* beta-NaS (P6$_3$/mmc), neutral sulfur vacancy, S-rich case, periodic cell with 32 atoms: PET-OMAD-S (machine-learned potential) energy of formation 0.77 eV
* rhombohedral Ga2 N1 P1 (R3m), neutral hydrogen in an interstitial position, 28 atoms per supercell, pure elements as reference: PBEsol+D3 (remark: doubtful: it includes the strain energy of another functional's geometry) energy of formation -0.08 eV
* Sn3GeO8 (Cmmm), neutral Sn vacancy (site 1 of 2), 24-atom cell, from the pure elements: DFT-PBE energy of formation 10.90 eV
* TaN (P-62m), neutral N vacancy, 36-atom cell, Ta-rich: TPSS (remark: doubtful: it includes the strain energy of another functional's geometry) energy of formation 1.06 eV
* tetragonal Ca6 Pb1 Sr1 (P4/mmm), neutral native calcium interstitial, 32 atoms per supercell, pure elements as reference: DFT-PBE (remark: doubtful: it includes the strain energy of another functional's geometry) energy of formation 2.20 eV
* monoclinic ordered TiSnS$_{3.5}$Te$_{0.5}$ (Pm), neutral sulfur vacancy (site 7 of 7), 24 atoms per supercell, pure elements as reference: DFT (LDA) (remark: doubtful: it includes the strain energy of another functional's geometry) energy of formation 1.97 eV
* tetragonal Ba2 O6 Sn1 Zr1 (P4/mmm), neutral native zirconium interstitial, 30 atoms per supercell, pure elements as reference: DFT-r2SCAN (remark: doubtful) energy of formation 5.13 eV
* tetragonal Ag1 Al10 Cu1 Nb2 Ta2 (I4/mmm), neutral niobium vacancy, 32 atoms per supercell, pure elements as reference: DFT-PBE energy of formation 1.38 eV
* β-Si3N4 (P63/m), neutral Si vacancy, 28-atom cell, N-rich: r²SCAN+D4 (remark: doubtful: it includes the strain energy of another functional's geometry) energy of formation 9.14 eV
* triclinic Bi1 Sb1 Se1 Te2 (P$\bar{1}$), neutral native antimony interstitial, 30 atoms per supercell, pure elements as reference: DFT (LDA) (remark: doubtful: it includes the strain energy of another functional's geometry) energy of formation 1.35 eV
* tetragonal ordered Hf$_{0.75}$Zr$_{0.25}$O$_2$ (I$\bar{4}$2m), neutral copper in an interstitial position, 24 atoms per supercell, pure elements as reference: MACE-MPA-0 (machine-learned potential) energy of formation 4.38 eV
* Mg2Pb3SnS6 (P3m1), neutral S interstitial, 36-atom cell, from the pure elements: PET-OMAD-S (machine-learned potential) energy of formation 1.25 eV